DFT results

Calculations on the (100) surface of Cu2InSn [Pmmn] (6.1 Å film) with r2SCAN (remark: doubtful) yield a density of states within about 0.2 eV of the Fermi level of 0.358 states/eV per atom. Calculations on the MgCd$_{3}$SSe$_{3}$ (010) surface [Cm, no. 8] (8.5 Å film) with PBEsol+D3(BJ) yield a computed smallest direct gap of 1.864 eV. With PBEsol, we obtain for SnSi$_{5}$C$_{4}$Ge$_{2}$ [Pmm2, no. 25] a density of states within about 0.4 eV of the Fermi level of 0.156 states/eV per atom. With PET-OMat-S+D3(BJ) (machine-learned potential), we obtain for the Ca$_{2}$Pb (100) surface [Pnma, no. 62] (7.4 Å film) a surface energy of 0.78 J/m2. Calculations on CoAl$_{5}$ [P$\bar{3}$m1, no. 164] with PBEsol+DMFT yield a largest lasting moment of a d shell in the paramagnet of 0.361 μB, a largest instantaneous moment of a d shell of 1.424 μB and a mass enhancement of the quasiparticles of 1.355. With GAM, we obtain for the LuTlS$_{2}$ (11$\bar{2}$0) surface [R$\bar{3}$m, no. 166] (3.9 Å film) (remark: doubtful: it includes the strain energy of another functional's geometry) a surface energy of 0.36 J/m2. Calculations on a neutral Cu vacancy in Rb2CuF5 [P4/mmm] (32-atom cell, from the pure elements) with SevenNet-0+D3(BJ) (machine-learned potential) yield a defect formation energy of 6.12 eV. Calculations on the SrScSn (100) surface [P4/nmm, no. 129] (9.5 Å film) with r2SCAN yield an ionization energy of 3.00 eV.